Calculated properties

Calculations on ordered In₀.₂₅Ga₀.₂₅Al₀.₅As₀.₅Sb₀.₅ in P2, no. 3 with DFT (PBEsol) yield a shear sound speed (polycrystalline) of 2.505 km s⁻¹ and an elastic Debye temperature θ_D of 276.6 K.
Calculations on GaVO₄ in Cmcm, no. 63 with hybrid DFT (HSE06) yield a shear sound speed (polycrystalline) of 3.785 km s⁻¹ and an elastic Debye temperature θ_D of 554.7 K.